Relaxed structures from a DFT study of these cases:
- solid Lu(C10H10F7O2)3(phen) (C10H10F7O2 has SMILES CC(C)(C)C(=O)C=C([O-])C(F)(F)C(F)(F)C(F)(F)F); molecular crystal, hypothetical packing copied from the Dy analogue
- gaseous Lu(C10H10F7O2)3(phen) (C10H10F7O2 has SMILES CC(C)(C)C(=O)C=C([O-])C(F)(F)C(F)(F)C(F)(F)F); hypothetical packing copied from the Dy analogue

They can include metastable forms, forms that only their symmetry keeps from distorting, and reference structures, such as a clean host or a free molecule. Many lattices were held, and may come from another functional.

The crystal (LuC42H38N2O6F21), relaxed in rev-vdW-DF2 with the lattice free:
{"group": "P2_1/c", "cell": {"a": 13.905, "b": 19.83, "c": 17.202, "beta": 102.32}, "sites": [["C", "4e", 0.0064, 0.1391, 0.9252], ["C", "4e", 0.0117, 0.1205, 0.8488], ["C", "4e", 0.0238, 0.6306, 0.1605], ["C", "4e", 0.0405, 0.5634, 0.6859], ["C", "4e", 0.0434, 0.135, 0.2797], ["C", "4e", 0.0443, 0.1417, 0.4221], ["C", "4e", 0.0496, 0.5994, 0.5326], ["C", "4e", 0.058, 0.1979, 0.2441], ["C", "4e", 0.0594, 0.6151, 0.4534], ["C", "4e", 0.0689, 0.5598, 0.1631], ["C", "4e", 0.0982, 0.542, 0.572], ["C", "4e", 0.1055, 0.6841, 0.1745], ["C", "4e", 0.1148, 0.5755, 0.4149], ["C", "4e", 0.1271, 0.2054, 0.197], ["C", "4e", 0.1339, 0.2253, 0.6582], ["C", "4e", 0.1544, 0.0007, 0.0305], ["C", "4e", 0.163, 0.5164, 0.452], ["C", "4e", 0.1965, 0.5816, 0.928], ["C", "4e", 0.2064, 0.7138, 0.9445], ["C", "4e", 0.2193, 0.0271, 0.9142], ["C", "4e", 0.2197, 0.651, 0.8933], ["C", "4e", 0.223, 0.1081, 0.6815], ["C", "4e", 0.2292, 0.1857, 0.6965], ["C", "4e", 0.2381, 0.5211, 0.8893], ["C", "4e", 0.2452, 0.0982, 0.03], ["C", "4e", 0.259, 0.0851, 0.9527], ["C", "4e", 0.2937, 0.027, 0.4383], ["C", "4e", 0.3064, 0.6739, 0.6662], ["C", "4e", 0.3138, 0.1996, 0.4671], ["C", "4e", 0.3251, 0.0874, 0.4068], ["C", "4e", 0.3711, 0.5561, 0.6593], ["C", "4e", 0.3727, 0.6015, 0.2189], ["C", "4e", 0.3849, 0.1407, 0.4618], ["C", "4e", 0.3876, 0.6307, 0.6434], ["C", "4e", 0.3881, 0.6398, 0.5547], ["C", "4e", 0.4281, 0.647, 0.2878], ["C", "4e", 0.4297, 0.1142, 0.5454], ["C", "4e", 0.4315, 0.0602, 0.1593], ["C", "4e", 0.4371, 0.5073, 0.6396], ["C", "4e", 0.4683, 0.1663, 0.4235], ["C", "4e", 0.4886, 0.6519, 0.6937], ["C", "4e", 0.4893, 0.608, 0.3599], ["F", "4e", 0.055, 0.1845, 0.6632], ["F", "4e", 0.0952, 0.5754, 0.915], ["F", "4e", 0.1164, 0.7138, 0.9633], ["F", "4e", 0.1327, 0.2338, 0.5785], ["F", "4e", 0.1607, 0.6606, 0.8198], ["F", "4e", 0.163, 0.0788, 0.7244], ["F", "4e", 0.1886, 0.0942, 0.6035], ["F", "4e", 0.2145, 0.7294, 0.4025], ["F", "4e", 0.2309, 0.5839, 0.0093], ["F", "4e", 0.2472, 0.1945, 0.7778], ["F", "4e", 0.2758, 0.7156, 0.0125], ["F", "4e", 0.3024, 0.5647, 0.2434], ["F", "4e", 0.3072, 0.2102, 0.6693], ["F", "4e", 0.3134, 0.0801, 0.7047], ["F", "4e", 0.3161, 0.6508, 0.8862], ["F", "4e", 0.3287, 0.6406, 0.1571], ["F", "4e", 0.358, 0.6848, 0.3134], ["F", "4e", 0.4223, 0.5746, 0.3948], ["F", "4e", 0.4345, 0.5584, 0.1929], ["F", "4e", 0.4663, 0.1566, 0.0864], ["F", "4e", 0.4874, 0.6899, 0.2579], ["H", "4e", 0.0014, 0.1371, 0.4687], ["H", "4e", 0.0114, 0.521, 0.1494], ["H", "4e", 0.0133, 0.2411, 0.2523], ["H", "4e", 0.0218, 0.6597, 0.4243], ["H", "4e", 0.0396, 0.5484, 0.7468], ["H", "4e", 0.0451, 0.1836, 0.9538], ["H", "4e", 0.0552, 0.1494, 0.8147], ["H", "4e", 0.0762, 0.7358, 0.1659], ["H", "4e", 0.0781, 0.1922, 0.4264], ["H", "4e", 0.1037, 0.1038, 0.4334], ["H", "4e", 0.1147, 0.5489, 0.2223], ["H", "4e", 0.116, 0.5562, 0.1192], ["H", "4e", 0.1223, 0.5881, 0.3546], ["H", "4e", 0.1525, 0.6808, 0.2347], ["H", "4e", 0.1526, 0.6766, 0.1313], ["H", "4e", 0.2296, 0.0147, 0.8546], ["H", "4e", 0.2333, 0.6603, 0.6304], ["H", "4e", 0.2533, 0.1836, 0.4949], ["H", "4e", 0.2758, 0.1434, 0.0625], ["H", "4e", 0.2822, 0.2195, 0.4072], ["H", "4e", 0.301, 0.1207, 0.9246], ["H", "4e", 0.304, 0.6672, 0.7292], ["H", "4e", 0.3118, 0.0179, 0.5021], ["H", "4e", 0.3173, 0.6247, 0.5164], ["H", "4e", 0.3201, 0.7274, 0.6556], ["H", "4e", 0.3546, 0.2404, 0.5037], ["H", "4e", 0.3734, 0.0983, 0.5778], ["H", "4e", 0.401, 0.6932, 0.5426], ["H", "4e", 0.4392, 0.1836, 0.3624], ["H", "4e", 0.4466, 0.6101, 0.537], ["H", "4e", 0.4513, 0.1222, 0.8219], ["H", "4e", 0.4731, 0.1547, 0.5804], ["H", "4e", 0.4773, 0.6262, 0.0778], ["H", "4e", 0.4797, 0.0713, 0.5434], ["H", "4e", 0.4916, 0.6452, 0.7578], ["H", "4e", 0.4936, 0.7085, 0.0409], ["H", "4e", 0.4969, 0.5236, 0.6123], ["H", "4e", 0.498, 0.2054, 0.8171], ["Lu", "4e", 0.2234, 0.0546, 0.2186], ["N", "4e", 0.0944, 0.5251, 0.6479], ["N", "4e", 0.1968, 0.0565, 0.0689], ["O", "4e", 0.0879, 0.0819, 0.2661], ["O", "4e", 0.1879, 0.1625, 0.1806], ["O", "4e", 0.2129, 0.5221, 0.8139], ["O", "4e", 0.2999, 0.54, 0.6909], ["O", "4e", 0.3025, 0.1014, 0.3329], ["O", "4e", 0.3685, 0.0895, 0.1918]]}

A free molecule (42 C, 21 F, 38 H, 1 Lu, 2 N and 6 O atoms), relaxed in rev-vdW-DF2:
110
pbc="F F F"
H -4.823 5.157 0.237
H -2.725 6.471 0.327
H -5.973 2.929 -0.056
H -0.209 6.545 0.194
H -5.755 0.456 -0.457
H 1.946 5.286 -0.118
H 4.183 -1.622 0.456
H 0.465 -1.141 -4.722
H -3.015 -0.335 3.709
H -3.465 -0.541 -0.672
H 1.863 2.804 -0.442
H 3.14 -3.103 -2.534
H 1.373 -3.326 -2.401
H 2.463 -4.742 -2.34
H 1.496 -5.496 -0.156
H 0.355 -4.118 -0.167
H 1.411 -4.391 1.243
H 3.944 -5.112 -0.295
H 3.951 -3.941 1.043
H 4.64 -3.5 -0.547
H 3.365 1.664 -2.307
H 2.302 2.756 -3.226
H 3.873 2.258 -3.912
H 2.783 1.503 -5.979
H 1.144 1.892 -5.393
H 1.517 0.256 -5.99
H 2.952 -1.334 -4.56
H 3.715 -0.729 -3.063
H 4.261 -0.124 -4.652
H -0.54 3.81 4.468
H -0.657 3.564 2.703
H 0.527 2.636 3.642
H -2.037 0.551 5.528
H -1.301 2.078 6.073
H -0.291 0.826 5.303
H -3.735 1.86 4.091
H -3.154 3.07 2.916
H -3.012 3.384 4.666
F 4.719 2.852 4.391
F 5.802 2.942 2.48
F 5.89 1.126 3.722
F -2.084 -5.046 -4.655
F -3.998 -3.963 -4.546
F -3.444 -5.395 -2.974
F -0.37 -3.101 3.025
F -1.899 -3.657 4.502
F -0.909 -5.211 3.306
F 4.253 1.978 0.272
F 5.263 0.26 1.245
F -3.036 -1.322 -4.059
F -1.401 -2.469 -5.026
F -4.04 -2.521 0.988
F -4.015 -2.332 3.196
F 2.959 2.648 2.452
F 3.252 0.658 3.403
F -3.156 -2.971 -1.997
F -1.157 -3.846 -2.427
F -1.925 -4.149 0.987
F -3.445 -4.786 2.464
O 1.793 0.685 0.689
O -1.281 -0.795 -1.907
O -1.548 -1.295 0.873
O 0.955 -1.71 -0.328
O 1.006 0.705 -2.011
O -0.639 1.079 1.868
C -3.854 4.666 0.124
C -2.697 5.39 0.172
C -4.993 2.456 -0.163
C -0.201 5.463 0.039
C -4.877 1.098 -0.381
C 0.983 4.775 -0.132
C 3.172 -1.248 0.336
C 0.279 -0.749 -3.725
C -2.328 -0.225 2.873
C -3.827 3.249 -0.083
C -1.423 4.756 0.013
C -3.595 0.529 -0.499
C 0.946 3.38 -0.319
C -2.579 2.587 -0.222
C -1.359 3.351 -0.181
C 2.905 0.065 0.702
C -0.881 -1.137 -3.066
C -2.272 -1.233 1.919
C 2.148 -2.108 -0.149
C 1.161 0.222 -3.175
C -1.468 0.907 2.81
N -2.478 1.246 -0.408
N -0.187 2.684 -0.337
C 2.346 -3.687 -2.042
C 1.354 -4.446 0.144
C 3.826 -4.046 -0.046
C 3.012 1.919 -3.316
C 1.918 1.108 -5.423
C 3.379 -0.444 -4.073
C -0.488 3.058 3.665
C -1.28 1.31 5.283
C -2.947 2.602 3.893
C 5.093 2.133 3.304
C -2.964 -4.45 -3.819
C -1.396 -3.948 3.278
C 4.072 0.949 1.181
C -1.886 -2.042 -3.806
C -3.205 -2.448 2.087
C 3.82 1.595 2.579
C -2.288 -3.312 -2.991
C -2.497 -3.836 2.183
C 2.443 -3.572 -0.506
C 2.359 0.712 -4.002
C -1.539 1.971 3.915
Lu -0.223 0.189 -0.184

A free molecule (42 C, 21 F, 38 H, 1 Lu, 2 N and 6 O atoms), relaxed in rev-vdW-DF2:
110
pbc="F F F"
H 3.381 3.818 4.882
H 4.135 1.533 5.467
H 2.158 5.357 3.297
H 4.223 -0.926 4.918
H 0.829 5.614 1.178
H 3.568 -2.784 3.356
H -1.429 -3.877 -1.774
H 3.164 0.234 -3.877
H -2.902 2.56 2.693
H 0.285 3.57 -0.168
H 2.186 -2.243 1.339
H -2.839 0.188 -3.086
H -3.869 -1.203 -2.657
H -3.65 -0.756 -4.371
H -2.85 -3.067 -4.94
H -3.108 -3.58 -3.259
H -1.523 -3.84 -4.047
H -1.427 -1.07 -5.509
H -0.06 -1.841 -4.662
H -0.564 -0.188 -4.216
H 2.579 -2.148 -4.567
H 1.674 -3.14 -3.389
H 3.236 -3.719 -4.031
H 4.108 -4.019 -1.684
H 2.545 -3.462 -1.027
H 4.056 -2.676 -0.51
H 5.374 -1.195 -2.191
H 4.831 -1.102 -3.885
H 5.427 -2.642 -3.231
H -0.8 -1.313 4.152
H -0.738 -0.548 5.767
H 0.439 -0.093 4.505
H -3.743 1.089 4.249
H -3.134 0.109 5.606
H -3.279 -0.611 3.98
H -0.206 2.369 4.758
H -1.31 1.871 6.067
H -1.92 2.857 4.715
F -3.172 -3.936 3.288
F -3.368 -4.486 1.167
F -2.715 -2.463 1.728
F -0.385 4.205 -2.751
F -1.024 2.16 -3.271
F -1.325 3.798 -4.694
F -4.215 0.385 -0.13
F -5.551 1.756 0.952
F -6.019 1.157 -1.111
F 0.898 -4.518 0.941
F -0.924 -5.31 -0.044
F 2.354 3.719 -2.659
F 3.172 2.509 -4.325
F -2.399 4.17 -0.603
F -3.767 3.964 1.126
F -1.155 -5.551 2.531
F -0.468 -3.491 2.954
F 0.73 2.02 -5.318
F 1.248 4.168 -5.085
F -3.654 2.309 -1.993
F -5.124 3.684 -1.074
O -0.072 -1.931 0.563
O 1.144 1.577 -1.595
O -1.403 1.647 -0.142
O -0.83 -0.608 -1.71
O 1.98 -0.969 -1.018
O -0.605 0.246 2.077
C 3.125 2.968 4.245
C 3.541 1.709 4.567
C 1.908 4.492 2.677
C 3.629 -0.73 4.021
C 1.176 4.636 1.515
C 3.272 -1.752 3.165
C -1.073 -2.932 -1.376
C 2.576 0.225 -2.963
C -2.201 1.982 2.098
C 2.348 3.208 3.066
C 3.217 0.589 3.734
C 0.864 3.494 0.755
C 2.499 -1.457 2.027
C 1.992 2.117 2.23
C 2.439 0.789 2.563
C -0.525 -2.919 -0.099
C 1.9 1.384 -2.603
C -2.15 2.205 0.728
C -1.229 -1.738 -2.132
C 2.61 -0.918 -2.118
C -1.418 0.971 2.722
N 1.245 2.268 1.108
N 2.09 -0.226 1.733
C -3.145 -0.819 -3.394
C -2.371 -3.143 -3.952
C -0.927 -1.174 -4.533
C 2.682 -2.824 -3.705
C 3.537 -3.133 -1.367
C 4.844 -1.739 -2.989
C -0.61 -0.373 4.687
C -3.02 0.309 4.529
C -1.234 2.039 4.98
C -2.635 -3.773 2.055
C -0.487 3.298 -3.749
C -5.015 1.47 -0.26
C -0.435 -4.246 0.675
C 2.092 2.642 -3.476
C -3.116 3.255 0.139
C -1.156 -4.262 2.062
C 0.901 3.032 -4.405
C -4.219 2.689 -0.812
C -1.92 -1.749 -3.502
C 3.431 -2.148 -2.537
C -1.567 0.733 4.232
Lu 0.34 0.212 0.008
